Calculated properties

Formula; Symmetry; Theory; Magnitude of the largest Co magnetic moment within atomic spheres [Bohr magnetons]; Magnitude of the largest Ti magnetic moment within atomic spheres [Bohr magnetons]
Co₂Ti₃P₆TeO₂₄; R3; HSE06; 2.65; 0.64